Q: What does DFT-r2SCAN give for Sn4GeTe5 (R-3m)?
A: The shear modulus (Hill average) is 32.80 GPa, the Young's modulus (Hill average) is 79.29 GPa, the elastic constant C11 is 86.48 GPa, the elastic constant C12 is 16.80 GPa, the elastic constant C13 is 32.27 GPa and the elastic constant C33 is 72.65 GPa.

Q: What does rVV10 give for C4H8N2S2 (No. 15)?
A: The shear modulus (Hill average) is 8.48 GPa, the Young's modulus (Hill average) is 21.71 GPa and the Poisson's ratio (Hill average) is 0.280.